Calculated properties

[scalar-relativistic r2SCAN] an isolated pair of neutral Co and W atoms, lowest electronic state found, classical scattering by the repulsive part of the potential, by centre-of-mass energy (remark: not checked against measurements): momentum-transfer cross section at 100 eV = 3.89 Å², momentum-transfer cross section at 300 eV = 2.60 Å², momentum-transfer cross section at 1000 eV = 1.54 Å², momentum-transfer cross section at 3000 eV = 0.867 Å²
[HSE06 on r2SCAN geometries] amorphous gallium zinc oxide with an atomic Ga:Zn ratio of 1:5, O atom (bonded to 1 Ga and 2 Zn; 3.03 Å from the defect) at an O vacancy (charge 0; the missing O was bonded to 1 Ga and 3 Zn; nearest metals Zn at 1.3 Å, Zn at 1.6 Å, Zn at 1.8 Å, Ga at 2.3 Å and Zn at 3.3 Å) (remark: such values missed their lab check; a learned potential made the glass): ¹⁷O quadrupole coupling C_Q (eQV_zz/h) = -4.67 MHz